reaction Al(CH3CH(CH2)CH3)2(CH3)* → Al(CH3CH(CH2)CH3)2* + CH3* on Al-terminated Al3Ti(110); optB88-vdW//rev-vdW-DF2 (remark: this method puts whole depositions too far uphill); reaction energy (each species adsorbed separately): -0.27 eV
Si3Ge (P-4m2) with Al on 3.12% of the Ge sites (3.8×10²⁰ cm⁻³), ordered alloy, periodic array of neutral dopants, at the undoped r2SCAN lattice, no spin-orbit coupling; LAK on r2SCAN geometries (remark: not checked against measurements); energy of the conduction valley at 0.33 of the way from Γ to Z relative to the band edge (undoped host): 0.156 eV; change on doping in the energy of the conduction valley at 0.33 of the way from Γ to Z relative to the band edge: -0.009 eV
(Sr, Ge)-codoped w-AlN with Sr on 12.5% and Ge on 12.5% of cation sites, fully relaxed Al36Sr6Ge6N48 supercell, one special quasi-random structure; HSE06 hybrid DFT; static permittivity perpendicular to c (at fixed strain): 9.25; static permittivity along c (at fixed strain): 10.36
an O vacancy with added NH near the interface of amorphous HfO2 on amorphous In2O3, 2.4 Å into the amorphous In2O3 from interface 1; HSE06 hybrid DFT (remark: one site in one model; a lower structure may be missing; the passivant doesn't stay bonded at the defect; includes a wider rearrangement of the stack; not checked against measurements); binding energy (positive if bound) relative to a free NH radical (Fermi level at the VBM of amorphous In2O3): 4.63 eV; binding energy (positive if bound) relative to a free NH radical (Fermi level at mid-gap of amorphous In2O3): 2.59 eV
anatase TiO2 with 2 Zr for Ti in 8 formula units, one quasi-random cell, stress-free, space group P-1, the ideal anatase cell's axes a ≤ b, single domain at 0 K and fixed strain; DFT-LDA (remark: the same calculation in r2SCAN+rVV10 missed its lab check); mean static permittivity: 49.6; static permittivity along a: 80.2; static permittivity along b: 45.5; static permittivity along c: 23.0
a-InGaZnO4 (low density, 5.53 g/cc), O vacancy (charge +1; the missing O was bonded to 2 In and 2 Ga; nearest metals Ga at 1.9 Å, In at 2.1 Å, Ga at 2.5 Å, In at 2.6 Å and Ga at 3.4 Å); HSE06 hybrid DFT (remark: not checked against measurements; a learned potential made the glass); energy relative to the mean of the two neighbouring charge states (positive if this form is never stable): 0.24 eV
uncovered GaN (10-10) crystal face, etch step *NH + HBr(g) → Br (on 1 Ga) + *NH-H (HBr splitting its H-Br bond; once the site has reacted with 1 HBr), 0.99 nm² surface cell; r2SCAN+rVV10 (remark: charges from the smooth valence density); Bader charge of the reacting Ga atom at the transition state: 1.64 e; Bader charge of the reacting N atom at the transition state: -1.54 e; Bader charge of the reacting Br atom at the transition state: -0.32 e; Bader charge of the reacting H atom at the transition state: 0.30 e
amorphous hydrogenated silicon carbonitride (a-SiCN:H) containing 21 at.% hydrogen (Si46N32C26H28 model), reaction Si-H + NH3 → Si-NH2 + H2 of one molecule with one Si-H bond, bond with min. E_TS among those tested; rev-vdW-DF2 on r2SCAN+rVV10 geometries (remark: barely checked against measurements; the glass is a bond-switching model; this glass's gap and easiest reactions may be those of defects; probably about 0.2 eV too low, to judge by coupled cluster on molecules); activation barrier (from the molecule's lowest state beside the bond): 1.05 eV